First-principles data

- Hf2TiS6, sheet, -0.75% biaxial strain in its plane: GGA-PBE E$_{vac}$ − E$_{VBM}$ 6.4 eV
- In$_{2}$NCl, sheet: PBEsol+D3(BJ) E$_{vac}$ − E$_{VBM}$ 5.6 eV
- GeSnS$_{2}$Se$_{2}$, sheet: HSEsol E$_{vac}$ − E$_{VBM}$ 6.5 eV
- WMoO$_{6}$, sheet, in-plane ε$_{xx}$ = ε$_{yy}$ = +1.5%: rVV10 (remark: doubtful) E$_{vac}$ − E$_{VBM}$ 8.9 eV
- antimony sulfide (Sb$_{2}$S$_{3}$), sheet: HSE06@PBE E$_{vac}$ − E$_{VBM}$ 6.0 eV
- boron nitride (BN), sheet, in-plane ε$_{xx}$ = ε$_{yy}$ = +1.6%: GGA-PBE E$_{vac}$ − E$_{VBM}$ 5.9 eV
- GeSnI$_{4}$, sheet, in-plane ε$_{xx}$ = ε$_{yy}$ = +1.5%: GGA-PBE E$_{vac}$ − E$_{VBM}$ 5.9 eV
- SnSSe, sheet, +2.25% in-plane uniaxial strain perpendicular to the shortest lattice vector: rev-vdW-DF2 E$_{vac}$ − E$_{VBM}$ 6.3 eV
- MoSSe, sheet: GGA-PBEsol (remark: doubtful) E$_{vac}$ − E$_{VBM}$ 6.1 eV
- aluminum nitride (AlN), sheet: MS2 E$_{vac}$ − E$_{VBM}$ 5.4 eV
- tin monoselenide (SnSe), sheet, in-plane ε$_{xx}$ = ε$_{yy}$ = +2%: GGA-PBE E$_{vac}$ − E$_{VBM}$ 4.7 eV
- gallium(II) telluride (GaTe), sheet: HSE06@PBE E$_{vac}$ − E$_{VBM}$ 5.7 eV
- Ga2SeS, sheet: GGA-PBEsol (remark: doubtful) E$_{vac}$ − E$_{VBM}$ 6.0 eV
- Al$_{2}$TeSe, sheet: LAK (remark: doubtful) E$_{vac}$ − E$_{VBM}$ 5.7 eV
- yttrium(III) chloride (YCl$_{3}$), sheet, in-plane ε$_{xx}$ = ε$_{yy}$ = +0.75%: GGA-PBE E$_{vac}$ − E$_{VBM}$ 8.4 eV
- GeSSe, sheet: BLYP (remark: doubtful) E$_{vac}$ − E$_{VBM}$ 5.3 eV
- cobalt(II) chloride (CoCl$_{2}$), sheet: r2SCAN meta-GGA E$_{vac}$ − E$_{VBM}$ 6.9 eV
- indium(I) iodide (InI), sheet: revPBE E$_{vac}$ − E$_{VBM}$ 5.0 eV
- Hf$_{2}$ZrS$_{2}$Se$_{4}$, sheet: DFT-LDA E$_{vac}$ − E$_{VBM}$ 5.9 eV
- WMoS$_{4}$, sheet, +1% in-plane uniaxial strain perpendicular to the shortest lattice vector: HSE06 hybrid DFT E$_{vac}$ − E$_{VBM}$ 6.2 eV
- ZrS2, sheet: WC E$_{vac}$ − E$_{VBM}$ 6.9 eV
- CdGeI$_{6}$, sheet: DFT-LDA E$_{vac}$ − E$_{VBM}$ 5.9 eV
- tin(II) sulfide (SnS), sheet, in-plane ε$_{xx}$ = ε$_{yy}$ = +0.75%: r2SCAN meta-GGA (remark: doubtful: it relaxed to a cell whose proportions differ from the given one's by over 8%) E$_{vac}$ − E$_{VBM}$ 5.1 eV
- InSe, sheet, +2.4% uniaxial strain in its plane, at right angles to a shortest lattice vector, other dimensions held: PBE0@PBE E$_{vac}$ − E$_{VBM}$ 6.7 eV